Calculated properties

Crystal	System	Method	Mean Al charge state from Bader partitioning, positive for electron loss [e]	Mean Y charge state from Bader partitioning, positive for electron loss [e]	Mean N charge state from Bader partitioning, positive for electron loss [e]
cubic zinc-blende AlN with 8.33% of the cations substituted by Y	stress-free, one quasi-random Al44Y4N48 cell	r²SCAN+rVV10	2.49	1.95	-2.44